Calculated properties

HSE run on amorphous Si90Ti10 oxide (remark: a learned potential made the glass) finished: calculated gap with tail states = 5.55 eV
r²SCAN run on amorphous B0.38Si0.32Al0.3O1.66 (remark: a learned potential made the glass) finished: static dielectric constant = 4.65
r²SCAN run on amorphous Ge0.2Te0.3Se0.5 (remark: a learned potential made the glass) finished: static dielectric constant = 13.2
r²SCAN run on amorphous B26Fe74 (remark: a learned potential made the glass) finished: density = 7.238 g/cm³, mean coordination = 12.1, mean bond length = 2.437 Å, formation energy = -0.0106 eV/atom
r²SCAN run on amorphous B20Co20Fe54Ta6 (remark: a learned potential made the glass) finished: density = 8.532 g/cm³, mean coordination = 12.3, mean bond length = 2.485 Å, formation energy = -0.00612 eV/atom
r²SCAN run on amorphous Ge5Se25Si25Te45 (remark: a learned potential made the glass) finished: static dielectric constant = 10.8
r²SCAN run on amorphous Fe17Ir25W58 (remark: a learned potential made the glass) finished: density = 18.03 g/cm³, mean coordination = 12.5, mean bond length = 2.791 Å, formation energy = 0.181 eV/atom
r²SCAN run on amorphous Si0.46Mg0.25Al0.23B0.06OxNy (N/(N+O) = 0.3) (remark: a learned potential made the glass) finished: static dielectric constant = 7.52